| Formula | Symmetry | Method | Maximum atomic magnetic moment μ_max [μB] | Spontaneous magnetization [T] | Absolute DOS spin polarization at E_F [%] | E(lowest non-FM order) − E(FM) [meV per magnetic atom] |
|---|---|---|---|---|---|---|
| Eu₂TaO₂N₂ | #139 | r2SCAN+rVV10 | 6.33 | 1.53 | 100 | 6 |